We ran HSE on Ta3TiC2 in Pm, no. 6 and found that its calculated bandgap is 0.00 eV. We ran HSE06+D3(BJ) on AuGeSeS2 in C2/m, no. 12 and found that its calculated bandgap is 0.00 eV. When CaCu in Pm-3m, no. 221 is calculated with r²SCAN, the calculated bandgap is 0.00 eV. When ordered InP0.75As0.25 in P3m1, no. 156 is calculated with rev-vdW-DF2, the calculated bandgap is 0.00 eV. We ran HSE on AgCuHgGeSe4 in I-4, no. 82 (-1% biaxial strain parallel to (100)) and found that its calculated bandgap is 0.39 eV. We ran HSE on MgYScHfO6 in R3 (-3.6% biaxial strain in the (0001) plane, other dimensions held) and found that its calculated bandgap is 6.42 eV. When Ir2Cd3 in P-3m1 is calculated with LAK, the calculated bandgap is 0.00 eV. We ran HSE on Ga2N in R-3m, no. 166 and found that its calculated bandgap is 0.00 eV. When Ir4Tl4AlB in C2/m, no. 12 is calculated with HSE, the calculated bandgap is 0.00 eV. We ran GW (G0W0@r2SCAN) on ordered In0.75Ga0.25P0.75As0.25 in Amm2, no. 38 and found that its calculated bandgap is 1.25 eV. When ordered Si0.5Sn0.5 in P6_3mc, no. 186 (-1% biaxial strain parallel to (0001)) is calculated with HSE, the calculated bandgap is 0.98 eV. We ran rVV10 on HgCN2 in P21/c (-1.2% uniaxial strain along [001]) and found that its calculated bandgap is 1.58 eV.